* Ca5SeTe4 in Immm, #71, absolute temperature 300 K: r2SCAN+rVV10 median free path (heat carriers) 53 nm, median speed (heat carriers) 2.1 km/s, median lifetime (heat carriers) 24 ps
* Ba6Cl2O12PtRu2 in P-3m1, #164: r2SCAN and HSE06 highest polar longitudinal frequency 775 cm-1
* TbCl2F in C2/c, electrons: r2SCAN with spin–orbit coupling Seebeck coefficient at 600 K (doping 1e+18 per cm³) -752 μV/K, Seebeck coefficient at 600 K (doping 1e+19 per cm³) -554 μV/K, Seebeck coefficient at 600 K (doping 1e+20 per cm³) -356 μV/K, Seebeck coefficient at 600 K (doping 1e+21 per cm³) -168 μV/K
* Mg3Nb2O8 in Cmce, #64, electrons as charge carriers: HSE06 with spin–orbit coupling Seebeck coefficient at 900 K (doping 1e+18 per cm³) -815 μV/K, Seebeck coefficient at 900 K (doping 1e+19 per cm³) -617 μV/K, Seebeck coefficient at 900 K (doping 1e+20 per cm³) -419 μV/K, Seebeck coefficient at 900 K (doping 1e+21 per cm³) -226 μV/K